Calculated properties

formula & symmetry & theory & result \\
\hline
hexagonal ZrFe$_6$Sn$_6$ & #191 & r²SCAN+DMFT at 600 K with a fixed double counting, paramagnetic & energy gap from paramagnetic DMFT 0.0 eV; largest equal-time local moment along one axis in DMFT 2.25 μB; long-time μ$_{loc}$ (DMFT) 1.66 μB \\
tetragonal GdCoGa$_5$ & #123 & PBEsol+DMFT at 600 K with a fixed double counting, paramagnetic & energy gap from paramagnetic DMFT 0.0 eV; correlation-induced mass enhancement calculated with DMFT 1.12; Sommerfeld parameter γ per f.u. in dynamical mean-field theory (DMFT) 4.8 mJ/(mol K²); largest equal-time local moment along one axis in DMFT 1.37 μB; largest long-lived local moment along one axis in paramagnetic DMFT 0.08 μB \\